* RbLiSe (P4/nmm): DFT-HSE06 calculated smallest direct gap 3.370 eV